DFT results

Within HSE06 with spin-orbit coupling where it matters, at 300 K, the silver cadmium indium sulfide AgCd2InS4 [Cm] is found to have a density of states effective mass for electrons mde with the HSE06 hybrid functional of 0.17 m₀.
Within HSE06 with spin-orbit coupling where it matters, at 300 K, ZnGaPS [R3m] is found to have a density of states effective mass for electrons mde with the HSE06 hybrid functional of 0.78 m₀.
Within DFT-HSE06, magnesium gallium oxide [P2_13] is found to have a density of states effective mass for electrons mde with the HSE06 hybrid functional of 0.30 m₀, a Nv*K* (electrons, HSE06) of 1, a HSE06 conduction-band effective mass in the light-mass direction of 0.30 m₀, a largest principal electron effective mass (HSE06) of 0.30 m₀, a smallest HSE06-calculated vertical energy difference between the electron band and the next band near the CB edge of 2.85 eV and an assured electron complexity factor (HSE06) of 1.
Cd3Te2S [P31m] (carriers: both) was studied in HSE06 with spin-orbit coupling where it matters, at 300 K, where its density of states effective mass for electrons mde with the HSE06 hybrid functional equals 0.13 m₀ and its HSE06 density-of-states hole mass mdh equals 0.50 m₀.